First-principles data

Task: estimate the HSE06 result for Pb incorporated on the Al sublattice in luzonite-type Ga0.75Al0.25As (ordered alloy, chemical potentials referenced to the elemental phases) (remark: not checked against measurements).
Answer: energy of defect formation with the Fermi level at the gap centre 2.09 eV, q minimizing the formation energy E_f(q) at EF = Eg/2 above the VBM 1 e, formation energy at the VBM for charge state +1 1.25 eV and formation energy at the VBM for charge state 0 2.71 eV

Task: estimate the rev-vdW-DF2 result for B(ads) on the Sc-terminated (010) face of ScSi (with c < a < b, 1.7 boron atoms per square nanometre, most stable binding site) (remark: this method missed its lab check on pure metals).
Answer: reaction energy ΔE of BH3(g) → B(ads) + 3/2 H2(g) (ΔE < 0 exothermic) 0.62 eV

Task: estimate the r2SCAN molecular dynamics result for one impact of a neutral 5 eV F atom on isolated h-BN monolayer (perpendicular incidence, target point 0.1 Å from the highest B, line 0.10 Å from the top B atom and 1.38 Å from the top N atom, substrate at 0 K, depth zero at the host's highest atom and negative above it) (remark: one trajectory, not a mean).
Answer: instantaneous projectile kinetic energy (t = 76.8 fs) 0.82 eV

Task: estimate the ωB97M-V/SMD//B3LYP-D4 result for aqueous-phase scission of the silicon–oxygen bond in Si(OH)F2-OSiH3 (a molecular model for SiO2) by HF (4 additional explicit water molecules, 1 M etchant, associative mechanism) (remark: this method missed its lab check).
Answer: complexation free energy at 25 °C (reactant complex minus separated reactants) 19.4 kJ mol⁻¹, first transition-state free energy with respect to infinitely separated reactants (silicon–fluorine bond formation and hydrogen transfer, 25 °C) 37.6 kJ mol⁻¹, G(adduct intermediate) − G(separated reactants) at 25 °C 4.2 kJ mol⁻¹, Gibbs free energy of TS2 (Si–O bond cleavage with H transfer) relative to the separated reactants at 25 °C 30.9 kJ mol⁻¹ and free energy of the product complex with respect to the isolated reactants at 25 °C 18.8 kJ mol⁻¹

Q: What does LAK on r2SCAN geometries give for an O atom (bonded to 2 Ga and 1 Zn; 2.67 Å from the defect) at an O vacancy (charge +2; the missing O was bonded to 3 Ga; nearest metals Ga at 2.5 Å, Ga at 3.3 Å, Zn at 3.3 Å, Zn at 3.4 Å and Ga at 3.5 Å) in amorphous GaZnO_x (Ga/Zn = 2/1) (remark: such values missed their lab check; a learned potential made the glass; includes a lasting rearrangement of the glass)?
A: The ¹⁷O quadrupole coupling C_Q (eQV_zz/h) is 5.37 MHz.

Q: What does r2SCAN give for an O atom (neighbours Ga at 1.87 Å (which has 5 O), In at 2.13 Å (6 O), In at 2.20 Å (6 O), In at 2.31 Å (6 O)) in amorphous InGaO_x (In/Ga = 1/1) (defect-free, melt-quenched sample 7) (remark: not checked against measurements; a learned potential made the glass)?
A: The O 1s XPS binding energy shift (initial-state approximation) referenced to the mean of all O sites in the defect-free film is -0.03 eV.

Q: What does r2SCAN+rVV10 give for the initially bare Cu2O(111) surface at HBr coverage of 9.7 nm⁻² (1.24 nm² supercell) (remark: a rebuilt layer, which a real surface needn't reach)?
A: The mean Bader charge of lifted surface O bonded to 2 H from the added atoms, before modification is -1.08 e and the Bader charge after modification (mean), lifted surface O bonded to 2 added H is -1.18 e.

Task: estimate the r2SCAN+rVV10 result for a metal-ferroelectric-metal stack of (111)-oriented Pca2_1 Hf0.5Zr0.5O2 and Pt(111) electrodes at zero bias (6 cation planes thick, ordered alloy, fcc Pt strained to fit the film, abrupt single-domain model, polarization counted from cubic fluorite, with 1 O removed for each outermost cation at its top interface, polarized away from the top interface, planes counted from the interface that the polarization points away from) (remark: not checked against measurements).
Answer: layer-resolved out-of-plane cation–anion polar shift (cation layer 2) 0.19 Å, layer-resolved out-of-plane cation–anion polar shift (cation layer 3) 0.20 Å, layer-resolved out-of-plane cation–anion polar shift (cation layer 4) 0.21 Å, layer-resolved out-of-plane cation–anion polar shift (cation layer 5) 0.21 Å and layer-resolved out-of-plane cation–anion polar shift (cation layer 6) 0.27 Å

Q: What does ωB97X-D3(BJ) give for the gas-phase metathesis (C5H5)2MoH2 + SiCl4 → (C5H5)2MoHCl + SiHCl3?
A: The activation entropy ΔS‡ at 298 K and 1 bar for the singlet pathway from isolated reactants is -166.5 J/(mol K) and the ΔZPVE from the separated reactants to the singlet TS is 3.5 kJ mol⁻¹.

Q: What does HSE06 on r2SCAN geometries give for Mn_i at the undissociated 60° dislocation core in silicon in Fd-3m (Burgers vector 1/2⟨110⟩, line along ⟨110⟩, glide plane (111), core structure: glide set, with a 5/7 ring and its core atoms paired along the line, one defect per 15.4 Å of line) (remark: not checked against measurements)?
A: The lowest-formation-energy charge state in the dislocation core, EF at midgap is 1 e, the thermodynamically stable defect charge state in bulk, midgap Fermi level is 1 e, the bulk defect level (+2/+1) above Ev is 0.40 eV and the bulk defect level (+1/0) above Ev is 0.99 eV.

Task: estimate the r2SCAN on HSE06 geometries result for a complex of Ca incorporated on the Al sublattice and Zn incorporated on the Al sublattice in 2H-aluminum nitride (charge +1, spin 3/2, about Cs symmetry, nucleus: Al with 4 N at 1.86 to 1.90 Å, 1.9 Å from the atom with the most spin, mean of 2 alike, the lower in isotropic coupling's size of 2 such) (remark: a state with opposed spins is lower; the ground state is unsure; the isotropic part lacks core polarization).
Answer: ²⁷Al Fermi contact coupling A_iso -8.49 MHz and ²⁷Al anisotropic hyperfine constant b (A∥ = a + 2b) 0.22 MHz

Task: estimate the ωB97M-V/SMD//B3LYP-D4 result for the first intermediate in the aqueous cleavage of the Si-O bond of SiF3-OSn(OH)3 (a cluster model of a silicate of Sn) by water (helped by H3PO4) (3 further explicit waters, etchant at 1 mol/L, associative path; at this point: adduct).
Answer: Wiberg bond order between the central Si and the leaving O 0.81, net atomic charge of the silicon centre from intrinsic atomic orbitals 2.01 e and intrinsic atomic orbital (IAO) charge of the departing oxygen -1.04 e

Task: estimate the optB88-vdW//rev-vdW-DF2 result for RuF5 on Ru(0001) with 7.9 preadsorbed CO per nm² (supercell area of 1.02 nm²) (remark: the same calculation in rev-vdW-DF2 missed its lab check on clean surfaces).
Answer: Ead (negative = bound) -3.53 eV and adsorption energy penalty vs. the clean surface (positive = weaker binding) 0.98 eV

Task: estimate the rev-vdW-DF2//r2SCAN+rVV10 result for the ligand transfer F* + Si(CH3)4 → CH3* + SiF(CH3)3, which hands CH3 to a top Pb atom (originally bonded to 7 F) on β-phase PbF2(111) (1.35 nm² supercell) (remark: r2SCAN+rVV10 missed its lab check on barriers; a lower path may exist; a surface atom is also pulled from its site; may include a rearrangement of the surface).
Answer: Ea,rev (from the adsorbed products) 1.11 eV

Task: estimate the DLPNO-CCSD(T)/CBS//B3LYP-D4 plus ωB97M-V/SMD solvation result for cleavage of Si(SiH3)(OH)2-H at the Si-H bond by HF in the presence of H3O⁺ in aqueous solution, as a model of silicon (explicit solvation by 3 extra waters, 1 molar etchant in preassociated form, associative channel, distinct from the lowest channel identified) (remark: this method missed its lab check).
Answer: ΔG‡(25 °C, largest rise from reactants or any earlier minimum) 75.0 kJ mol⁻¹

Q: What does r2SCAN with semicore states give for an O atom (bonded to 4 Zn at 1.90 to 2.10 Å) in amorphous GaZnO_x (Ga/Zn = 1/5) (defect-free, melt-quenched sample 4) (remark: such values missed their lab check; a learned potential made the glass)?
A: The ¹⁷O quadrupole coupling C_Q (eQV_zz/h) is 2.63 MHz.